First-principles data

r²SCAN gives an O atom (bonded to 3 In at 2.05 to 2.13 Å) in amorphous-phase InGaZnO$_{4}$ (undefected host, quenched structure no. 6) (remark: such values missed their lab check; a learned potential made the glass) a C_Q(¹⁷O) of 4.42 MHz and a quadrupolar asymmetry of 0.40.
transition-state theory on HSE06-D3(BJ)//r²SCAN+rVV10 predicts that the reaction N-H* + Ru(C6H6)(chd) → N-Ru(chd)(C6H6·H)* (Ru(C6H6)(chd) = (benzene)(1,3-cyclohexadiene)ruthenium) on amorphous Si$_{3}$N$_{4}$ with surface densities of 4.3 NH$_{2}$ and 4.3 NH per nm² (10 Pa gas pressure, 1.16 nm² cell) (remark: r2SCAN+rVV10 missed its lab check on sticking probabilities; a lower path may exist; its edge-sharing tetrahedra may be unusually reactive; one patch of a glass that a learned potential made; the product can fall back, so it assumes a further step that takes 1 s; the slab has a lower form; with estimated vibrations) has a log10(r$_{net}$ / s⁻¹) per site at 150 °C, competing reactions neglected of -23.2, a log10(r$_{net}$ / s⁻¹) per site at 250 °C, competing reactions neglected of -21.7, a log10(r$_{net}$ / s⁻¹) per site at 350 °C, competing reactions neglected of -20.7 and a log10(r$_{net}$ / s⁻¹) per site at 450 °C, competing reactions neglected of -19.9.
RPBE//r²SCAN+rVV10 gives the etch step *W + *F → WF(g) (the W is an adatom, and takes F from the terrace) on W(110) with a terrace F coverage of 0.9 nm⁻² (A = 1.13 nm² per surface cell) (remark: not checked against measurements) a ΔE$_{rxn}$ with the product adsorbed in its lowest-energy form found of -0.89 eV.
PBE0-D3(BJ)/SMD//B3LYP-D4 gives the aqueous reaction HOOCCOOH + Zn(OH)(OIn(OH)2(H2O))(H2O)2 → In(OH)2(OC(O)(C(O)(OH)))(H2O) + Zn(OH)2(H2O)2 (non-ionized species at 1 mol·L⁻¹ in pure water, solvent not modeled explicitly) (remark: checked against only a few measurements) a ΔG$_{rxn}$ at 25 °C of 20.3 kJ mol⁻¹.
r²SCAN+rVV10 gives a gain peak (mostly the symmetric Si-H stretch of SiH3 bonded to Ge) in the infrared difference spectrum (after less before, reacting groups only, field normal to the surface, 20 cm-1 line width) of the step Si2H6(g) → SiH3* + SiH3* (at two bonded surface atoms (bare Ge and bare Ge)) on otherwise hydrogen-terminated Si(110) surface (A$_{cell}$ = 1.3 nm²) (remark: the product may have lower forms) a harmonic vibrational wavenumber ν̃ of 2195 cm^-1.
ωB97M-V/SMD//B3LYP-D4 gives the aqueous cleavage of the Si-O bond of Si(C2H5)(OH)2-OSiH3 (a cluster model of a low-k film or a silane's monolayer) by HF (3 additional explicit water molecules, 1 M etchant, associative mechanism) (remark: this method missed its lab check; in ωB97M-V/SMD it lies below a neighboring minimum, so is no barrier from that side) a first transition-state free energy with respect to infinitely separated reactants (silicon–fluorine bond formation and hydrogen transfer, 25 °C) of 64.2 kJ mol⁻¹, a free energy of the hydrogen-transfer transition state TS2 with respect to the isolated reactants at 25 °C of 50.5 kJ mol⁻¹ and a G$_{rel}$ of the 3rd TS (Si-O bond-breaking step, T = 25 °C, zero at isolated reactants) of 44.9 kJ mol⁻¹.
rev-vdW-DF2 predicts that the transition state for Cl diffusion into Ni/Si-terminated NiSi(111) (axes b < a < c, 1.3 Cl atoms/nm², between its most stable site on the surface and that 2.15 to 4.3 Å deep) (remark: a whole plane shifted sideways, so it may depend on the slab's size; the saddle leads to a state with a displaced host atom) has a shortest Cl–Ni distance of 2.08 Å.
PBEsol on rescaled r²SCAN geometries predicts that the Cl–vacancy complex in Mo (molybdenum) in Im$\bar{3}$m (remark: not checked against measurements) has a log10 of the vacancy concentration per host atom required to trap 50% of the Cl at 100 °C of -83.5, a log10 of the vacancy concentration per host atom required to trap 50% of the Cl at 400 °C of -46.6 and a log10 of the vacancy concentration per host atom required to trap 50% of the Cl at 800 °C of -29.5.